DFT results

The (001) surface of C49 TiSi2 (Cmcm) (8.9 Å film) was studied in LDA, where its average DOS within approximately ±0.2 eV of the Fermi level equals 0.369 states/eV per atom.

The (100) surface of CaSb2 (Cmcm) (9.1 Å film) was studied in r2SCAN, where its average DOS within approximately ±0.2 eV of the Fermi level equals 0.394 states/eV per atom.